Calculated properties

According to an optimally tuned hybrid with spin-orbit coupling, WTeO6 (Imma) has a calculated band gap of 4.54 eV.
At the r2SCAN+rVV10 level, the (110) surface of chalcopyrite CuGaSe2 (I-42d) shows an ionization potential of 5.30 eV.
According to PBEsol+DMFT at 600 K with a fixed double counting, AlMn2NbC2 (P63/mmc, hexagonal) (double counting: fixed, bands: pbesol, kelvin: 600) has a magnetic-ion contribution to the states at the poorer edge of the DMFT gap (0 if there is no gap or a wide band sets it) of 0.00 %.
According to r²SCAN, TiTa3N6 (Cm) has a cell volume per atom of 11.8 Å³ per atom.
At the r²SCAN level, a (100)-oriented CaBr2O6 surface (Fdd2, orthorhombic) shows a surface energy per unit area of 0.31 J m-2.
At the r²SCAN level, Fe8B15C (P1, triclinic) shows a bulk modulus B of 316 GPa.
According to r²SCAN, Fe4HfSi2 (P42/mnm, tetragonal) (spin polarization neglected) has a ΔHf of -0.15 eV atom⁻¹.
According to r²SCAN, MnTa2Mg (P4/nmm, tetragonal) has a ΔHf of -0.03 eV atom⁻¹.